Computed values

Calculations on an O atom (neighbours In at 2.06 Å (which has 4 O), In at 2.07 Å (4 O), In at 2.17 Å (6 O); 2.48 Å from the defect) at an O vacancy (charge +2; the missing O was bonded to 3 In; nearest metals In at 2.1 Å, In at 2.2 Å, In at 2.4 Å, Ga at 3.2 Å and In at 3.3 Å) in am-InGaZnO4 (spectrum broadened by 1 eV, photon energies calibrated using the experimental ZnO peak) with LAK with a full core hole on r2SCAN geometries (remark: not checked against measurements; a learned potential made the glass) yield an oxygen K-edge photoabsorption cross section at peak 1 of 2 of 1.05 Mb and an O K-edge absorption cross section at the 2nd of 2 peaks of 0.68 Mb.